Computed values

Crystal & Space group & System & expt. & Functional & Remark & Result \\
\hline
Ba2 I1 P1 & R3m, no. 160 & - & Ba2 I1 P1 (anti-α-NaFeO2 type, R-3m): density 4.48 g/cm³ & r2SCAN & - & density 4.408 g cm⁻³; average nearest-neighbor distance 3.322 Å; a-axis length 4.694 Å; lattice constant c 25.61 Å; mean distance between the barium site and the 3 closest atoms 3.193 Å \\
Mg1 Si2 Sr1 Zn2 & C2/m, no. 12 & - & - & HISS & - & computed E$_{g}$ 0.00 eV \\
ordered AlAs$_{0.25}$Sb$_{0.75}$ & P$\bar{4}$m2, no. 115 & -1% uniaxial strain along [100] & - & PET-MAD-S 1.6 (machine-learned potential) & - & E$_{strained}$ − E$_{unstrained}$ 0.723 meV per atom; stress along the uniaxial loading direction (positive for tension) -0.821 GPa \\
BaRhGa & P4/nmm & - & - & r2SCAN & without LO-TO splitting & highest-frequency Γ mode without LO–TO splitting 224 cm-1 \\